Q: What does PET-MAD-S 1.6 (machine-learned potential) give for orthorhombic HfZr₂N (Immm, No. 71)?
A: The V/N is 18.2 A^3/atom.